Computed values

* interstitial O in amorphous In-Zn oxide (In:Zn = 5:1), at a site where it rests at charge 0 as a peroxide ion, with O bonded to In at 2.31 Å, In at 2.36 Å, In at 2.42 Å, and O bonded to Zn at 2.06 Å, In at 2.20 Å, In at 2.39 Å: HSE06 (remark: a learned potential made the glass; not checked against measurements, and a related check on crystals missed; a single hole may be bound too weakly; one site in one model; a lower form of another sort isn't counted) U_eff -1.13 eV
* an N vacancy near the interface of SiO2 on Si3N4 (model 2), 2.2 Å into the amorphous Si3N4 from interface 2, at a site bonded to 3 Si: r2SCAN (remark: one site in one model; not converged with the cell's size; the same calculation in HSE06 missed its lab check) defect effective U parameter centered on charge state +2 -1.94 eV, defect effective U parameter centered on charge state +1 2.51 eV
* interstitial oxygen near the HfO2/Si(001) heterointerface, 0.7 Å into the Si from interface 1, the upper (001) face of Si against HfO2, bonded to 2 Hf + 1 Si at charge 0, bonded to 3 Hf at charge -2: HISS (remark: one site in one model; includes a wider rearrangement of the stack; its rebonding leaves an atom further out short of a bond; the defect moves or rebonds away from this site; not converged with the cell's size; its depth differs with its charge; the same calculation in HSE06 missed its lab check) defect effective U parameter centered on charge state -1 -2.32 eV
* nitrogen on the oxygen site near the interface of a-SiO2 on a-InGaZnO4, 2.5 Å from interface 1 in a-InGaZnO4, coordinated by 1 Ga, 1 In and 1 Zn: HISS (remark: one site in one model; a nearby site is lower; a lower state of another sort isn't counted; includes a wider rearrangement of the stack; not converged with the cell's size; the same calculation in HSE06 missed its lab check) defect effective U parameter centered on charge state +2 1.49 eV